| formula | symmetry | system | functional | result |
|---|---|---|---|---|
| In₅GaP₂As₄ | P4mm, no. 99 | P = 1.5 GPa | HSE06 | mean density of states in a window of roughly ±0.4 eV centred on EF 0.382 states/eV per atom |
| WCrO₆ | P4/nmm, no. 129 | P = 15 GPa | r2SCAN | mean density of states in a window of roughly ±0.4 eV centred on EF 0.124 states/eV per atom |
| MoPd₉Au₂ | I4/mmm, no. 139 | - | PBEsol | mean density of states in a window of roughly ±0.4 eV centred on EF 1.011 states/eV per atom |
| Pd₂CoNiSb₈ | P-1, no. 2 | (001) in-plane biaxial strain of +1.5% | r2SCAN | mean density of states in a window of roughly ±0.4 eV centred on EF 0.435 states/eV per atom; strain energy 5.698 meV per atom; ⟨σ∥⟩ (tension positive) 2.482 GPa |
| TaW₃Se₈ | Pmm2, no. 25 | - | r²SCAN+D3(BJ) | mean density of states in a window of roughly ±0.4 eV centred on EF 0.258 states/eV per atom |
| W₂Fe₃As | P6₃/mmc, no. 194 | lattice parameters set to W₂Fe₃P values | GAM | mean density of states in a window of roughly ±0.4 eV centred on EF 0.896 states/eV per atom; spin polarization near the Fermi level -23.51 %; maximum site-projected spin moment 2.117 μ_B |
| Fe₃CoPd₂Ni₆ | P4mm, no. 99 | ε_biax = +1.5% in the (110) plane, all other strains zero | HSE06 | mean density of states in a window of roughly ±0.4 eV centred on EF 0.289 states/eV per atom; spin polarization near the Fermi level -27.59 %; maximum site-projected spin moment 3.584 μ_B |
| ScPd₂Ni | P4/mmm, no. 123 | NM calculation | PBEsol | mean density of states in a window of roughly ±0.4 eV centred on EF 0.960 states/eV per atom; ΔE relative to the ferromagnetic (FM) start 0.37 meV per Ni atom |
| Ca₂Ni₆Cu₃Ag | Imm2, no. 44 | - | AM05 | mean density of states in a window of roughly ±0.4 eV centred on EF 1.062 states/eV per atom |
| Zn₄CoIr₇ | C2, no. 5 | - | HSEsol | mean density of states in a window of roughly ±0.4 eV centred on EF 0.480 states/eV per atom; spin polarization near the Fermi level 11.51 %; maximum site-projected spin moment 2.257 μ_B |
| Co₃RuNi₄Si₄ | P-1, no. 2 | (100) in-plane biaxial strain of -1% | LDA | mean density of states in a window of roughly ±0.4 eV centred on EF 0.773 states/eV per atom |
| AgAu4PdSn2 | Pm | - | PBEsol | mean density of states in a window of roughly ±0.4 eV centred on EF 0.353 states/eV per atom |